Cu2Sn3 [R-3c]
functional: r2SCAN meta-GGA
copper 3d occupation number per atom: 9.7
DOS-weighted average of E − EF over occupied Cu 3d states: -3.70 eV
tin 5s occupation number per atom: 1.6
DOS-weighted average of E − EF over occupied Sn 5s states: -6.99 eV
tin 5p occupation number per atom: 2.6
DOS-weighted average of E − EF over occupied Sn 5p states: -3.04 eV

NiRuCuGe [F-43m]
functional: r2SCAN meta-GGA
germanium 4s occupation number per atom: 1.4
DOS-weighted average of E − EF over occupied Ge 4s states: -9.97 eV
germanium 4p occupation number per atom: 2.9
DOS-weighted average of E − EF over occupied Ge 4p states: -4.71 eV